DFT results

Task: estimate the PBEsol result for the band of the rock of NH2 bonded to Si (mixed with the bend of NH bonded to two Si; the lower in wavenumber of 2 such; one mode per cell) at the reacting site before the step N-MoF5* + N2H4 → N-MoF4(NHNH2)* + HF (earlier: MoF6 binds at N-H and loses F as HF; one surface proton had also moved) on β-Si₃N₄(0001) with NH₂ and NH coverages of 6.0 and 6.0 nm⁻² (A_cell = 1.5 nm²) (remark: not checked against measurements; rough, from few k-points).
Answer: infrared intensity per cell, sum of the two in-plane polarizations 150 km/mol